1. ordered Mg<sub>0.5</sub>Zn<sub>0.5</sub>Se [#115], Pt on the Mg site (Pt<sub>Mg</sub>), ordered phase of the alloy: DD-RSH-CAM closest platinum–selenium distance, charge state +2 2.41 Å, platinum displacement from the lattice site in the +2 charge state 0.04 Å, closest platinum–selenium distance, charge state +1 2.47 Å, platinum displacement from the lattice site in the +1 charge state 0.01 Å, closest platinum–selenium distance, charge state 0 2.49 Å, platinum displacement from the lattice site in the 0 charge state 0.19 Å